{"formula": "amorphous Ga-Zn oxide (Ga:Zn = 5:1)", "case": "Ga atom (bonded to 5 O at 1.82 to 2.20 Å), defect-free, quenched sample 4", "xc": "HSE06 on r2SCAN geometries", "remark": "such values missed their lab check; a learned potential made the glass", "⁷¹Ga NMR quadrupolar coupling parameter C_Q [MHz]": 24.7}
{"formula": "In-Ga-O in the amorphous phase (In:Ga at. ratio 1:5)", "case": "Ga atom (bonded to 5 O; 3.72 Å from the defect) at an O vacancy holding two H (charge 0; as two H on metals; the missing O was bonded to 3 Ga; nearest metals Ga at 1.9 Å, Ga at 1.9 Å, Ga at 2.1 Å, Ga at 3.1 Å and Ga at 3.6 Å)", "xc": "LAK on r2SCAN geometries", "remark": "such values missed their lab check; a learned potential made the glass; the sign means little, as η is near 1", "⁷¹Ga NMR quadrupolar coupling parameter C_Q [MHz]": 9.3}
{"formula": "a-In–Ga–Zn–O with cation ratio In:Ga:Zn = 1:4:1", "case": "Ga atom (bonded to 4 O; 3.31 Å from the defect) at an O vacancy (charge +2; the missing O was bonded to 3 Ga; nearest metals Ga at 1.6 Å, Ga at 2.3 Å, Ga at 3.0 Å, Ga at 3.2 Å and Ga at 3.3 Å)", "xc": "HSE06 on r2SCAN geometries", "remark": "such values missed their lab check; a learned potential made the glass; includes a lasting rearrangement of the glass", "⁷¹Ga NMR quadrupolar coupling parameter C_Q [MHz]": 24.8}